compound & symmetry & case & functional & migration barrier (in all three dimensions) [eV] \\
\hline
3C-SiC & F-43m & Mo_i migration, q = 0 & r2SCAN & 2.35 \\